We ran r²SCAN+rVV10 on the etch step (*Si)2(*SiBr)SiBr + H(g) → Si-H-Si, with the radical bridging the two atoms whose bond has parted (H• breaking the Si-Si dimer bond) on (2×1)-reconstructed Si(100) carrying one Br on every dimer atom (1.18 nm² cell) (remark: not checked against measurements) and found that its ΔE_ads before reaction (negative if bound) is -0.09 eV.